DFT results

perovskite SrTiO3 with 1 Ba for Sr in 4 formula units, (001) film at +3% biaxial strain, space group Pm, pseudocubic axes a ≤ b, single domain at 0 K and fixed strain / LDA (remark: the same calculation in r2SCAN+rVV10 missed its lab check; for one orientation of the dopants; the cell is polar, so this may be a frozen ferroelectric's response; omits the quantum motion that keeps real SrTiO3 non-polar) / large-signal out-of-plane permittivity over ±1 MV/cm: 60.3 / out-of-plane ΔP at 1 MV/cm: 5.25 μC/cm2 / stored energy density at an out-of-plane field of 1 MV/cm: 2.60 J/cm³
aqueous cleavage of the Si-C bond of Si(OH)3-CH2NH2 (a cluster model of a low-k film, as made or after a plasma) by acid hydrolysis with H3O⁺, 3 further explicit waters, etchant at 1 mol/L, associative path / PBE0-D3(BJ)/SMD//B3LYP-D4 (remark: this method missed its lab check) / ΔG(separated reactants → reactant complex) at 25 °C: -46.6 kJ/mol / ΔG‡(TS1) vs. separated reactants (Si–O formation, 25 °C): -0.5 kJ/mol / G_rel of the intermediate (adduct, 25 °C, separated reactants as reference): -2.2 kJ/mol / G(TS2) − ΣG(isolated reactants) for Si–C breaking with 2 H transfers at 25 °C: 113.6 kJ/mol / Gibbs free energy of the product complex relative to the separated reactants at 25 °C: -150.0 kJ/mol